DFT results

Formula  Symmetry  Case  Method  Remark  Result
Ga₃AlPAs₃  Amm2, orthorhombic  biaxial ε∥ = +0.75%, (001) plane  HSE  without LO-TO splitting  highest zone-center phonon frequency 377 cm⁻¹
Li₂HfP₂  P-3m1, trigonal  -  GGA-PBEsol  without LO-TO splitting  highest zone-center phonon frequency 441 cm⁻¹
In2AlBAs4  Amm2  -  LDA  without LO-TO splitting  highest zone-center phonon frequency 536 cm⁻¹
Ca₂HgCuP₂  P-6m2, hexagonal  -  HSE  -  elastic constant C33 73.52 GPa; elastic constant C44 19.41 GPa; Poisson's ratio (Hill average) 0.317; longitudinal speed of sound in a polycrystal 4.195 km/s; transverse speed of sound in a polycrystal 2.173 km/s; elastic Debye temperature 262.2 K
SrSeO4  I41/a  -0.75% biaxial strain in the (001) plane  GGA-PBEsol  -  static dielectric constant 9.9
Cs₂Au₂ZrS₃Se  P1, triclinic  -  GGA-PBEsol  -  shear modulus (Hill average) 17.52 GPa; Young's modulus (Hill average) 44.19 GPa; Poisson's ratio (Hill average) 0.261; longitudinal speed of sound in a polycrystal 2.973 km/s; transverse speed of sound in a polycrystal 1.690 km/s
zinc tin antimonide (ZnSnSb₂)  I-42d, tetragonal  -  PET-OMAD-S (machine-learned potential)  -  volume 30.9 Å³ per atom
CaMg₂Cd₂  I4/mmm, tetragonal  with the lattice vectors of CaMg₂Zn₂  HSE  -  calculated band gap 0.00 eV
Ba2LaBiO6  C2/m  -4.5% uniaxial strain along [010], other dimensions held  PET-OMAD-S+D3(BJ) (machine-learned potential)  -  energy relative to the unstrained cell 18.48 meV/atom; uniaxial stress, positive in tension -8.414 GPa
LaNi2PO  Cmcm  -  optPBE-vdW  -  volume 14.2 Å³ per atom
Sn₄CdSe₅  I4/m, tetragonal  -  GGA-PBEsol  -  density 6.354 g/cm³; mean distance to the nearest neighbour 2.878 Å; lattice constant a 9.304 Å; lattice constant c 5.930 Å; mean distance from the Cd site to its 5 nearest neighbours 2.865 Å
SrIn₂H₂  P-3m1, trigonal  -  GGA-PBEsol  doubtful  resistivity from phonons at 300 K (in the basal plane) 50.51 μΩ cm; resistivity from phonons at 300 K (along c) 53.37 μΩ cm; electron-phonon coupling constant λ 0.118; electrons' mean free path at 300 K 27.53 nm